Computed values

PBEsol+D3(BJ) gives Al2PAs in Cm (on the lattice of Ga2PAs) a hole mass (harmonic mean over directions) of 0.281 m_e.